crystal & symmetry & case & theory & remark & result \\
\hline
rhombohedral Fe$_3$Ni(0001) slab & R$\bar{3}$m, rhombohedral & d$_{slab}$ = 5.7 Å & MEAM (force field) & - & surface energy γ 2.40 J/m2 \\
orthorhombic Co$_3$Ni & Pmmn, orthorhombic & - & r2SCAN & doubtful: it includes the strain energy of another functional's geometry & formation energy from the elements -0.03 eV atom⁻¹ \\